Computed values

[WC] AgBiSn [I4mm]: density of states within about 0.2 eV of the Fermi level = 0.472 states/eV per atom